Calculated properties

Formula  Case  Theory  Remark  Result
Si(110), with one H on each top Si atom  reaction Si-H* + HfCl4 → Si-HfCl3* + HCl (ligand exchange on a hydrogen-ended surface), 1.25 nm² cell  r2SCAN+rVV10  not checked against measurements  activation barrier (from the adsorbed state) 2.10 eV; transition-state energy (relative to the separated reactants) 1.73 eV; reverse barrier (from the adsorbed products) 0.32 eV; overall barrier (largest rise from any state to a later one, desorption included) 2.10 eV
SiO2(0001) (α-quartz) with a surface hydroxyl density of 9.7 nm⁻² in the form of geminal silanols  etch step (*O)2SiF(OH) + HF(g) + H2O(g) → (*O)SiF2(OH) + *OH + H2O(g) (HF breaking the Si-O back bond, with H2O as the proton's relay), 1.44 nm² surface cell  HSE06-D3(BJ)//r2SCAN+rVV10  r2SCAN+rVV10 missed its lab check on barriers; a higher saddle may lie on the way; the saddle covers only a later part of the step  activation barrier (from the adsorbed state) 1.46 eV; transition-state energy (relative to the separated reactants) 0.51 eV
hydroxylated monoclinic HfO2(001) with 7.6 bridging OH/nm²  reaction O-H* + ZrCp(NMe2)3 → O-Zr(C5H5)(NMe2)2* + HNMe2 (first ligand exchange), 1.06 nm² surface cell  HSE06-D3(BJ)//r2SCAN+rVV10  r2SCAN+rVV10 missed its lab check on barriers; a lower path may exist; crowded by its periodic images  activation barrier (from the adsorbed state) 0.29 eV; transition-state energy (relative to the separated reactants) -1.27 eV; reverse barrier (from the adsorbed products) 0.55 eV
H-terminated Si0.5Ge0.5(100)-(2×1) (one H per dimer atom)  reaction Ge-H* + AsH3 → Ge-AsH2* + H2, 1.22 nm² supercell  rev-vdW-DF2//r2SCAN+rVV10  r2SCAN+rVV10 missed its lab check on barriers; one random arrangement of the alloy  activation barrier (from the adsorbed state) 1.66 eV; transition-state energy (relative to the separated reactants) 1.45 eV
β-Si3N4(0001) surface with 6.0 NH2 and 6.0 NH groups per nm²  etch step (*N)2(*NH)SiF + H2(g) → (*N)2SiHF···*NH2 (H2 adding across the Si-N back bond (to *NH)), 1.50 nm² surface cell  ωB97M-V//r2SCAN+rVV10 with a CCSD(T) cluster correction  r2SCAN+rVV10 missed its lab check on barriers  activation barrier (from the adsorbed state) 2.90 eV; transition-state energy (relative to the separated reactants) 2.86 eV; reverse barrier 1.00 eV
clean α-Al2O3(0001) surface  ligand transfer O* + Hhfac → O-H* + hfac*, which hands hfac to a top Al atom (originally bonded to 3 O), 1.37 nm² surface cell  r2SCAN+rVV10  not checked against measurements; a barrierless path may exist; a higher saddle may lie on the way; a lower path may exist; the saddle covers only a later part of the step; the saddle may be that of another motion  activation barrier (from the start of the path) 0.68 eV; transition-state energy (relative to the separated reactants) -2.25 eV; overall barrier (largest rise from any state to a later one) 0.68 eV